InAs (No. 119), $\mathrm{Cd_{In}}$ defect, under -1.5% of biaxial strain in the (001) plane, 6.25% Cd | DFT (LDA) | calculated gap between filled and empty levels: 0.000 eV
TaHfCN (No. 1), $\mathrm{Bi_{Hf}}$ defect (site 2 of 3), 1 in 6 | DFT-PBE (remark: doubtful: it includes the strain energy of another functional's geometry) | substitution energy: 7.82 eV
Ge3Si3P4As2 (Cm), sheet, 2 layers | DFT (LDA) (remark: doubtful) | electron affinity: 4.20 eV
SnHfScKO$_{6}$ (No. 6) | DFT-PBE | electron effective mass: 0.46 m_e
antifluorite Li$_{2}$S, (1 1 0)-oriented surface, 10.1 Å film | DFT-r2SCAN | surface energy: 0.60 J/m2
Hg3Zn2CdS3Se3 (P31m), (10-10) surface, 18.5 Å film | r2SCAN+rVV10 (remark: doubtful: it includes the strain energy of another functional's geometry) | surface energy: 0.39 J/m2
alpha-Fe, (1 1 1)-oriented surface, 5.6 Å film | PBE+rVV10L | density of states within about 0.2 eV of the Fermi level: 1.466 states/eV per atom | spin polarisation near the Fermi level: -10.35 % | largest spin moment on one atom: 2.784 μB
SiGeN$_{2}$O (No. 4), (1 0 0)-oriented surface, 9.7 Å film | HSE06@PBE | calculated smallest direct gap: 4.274 eV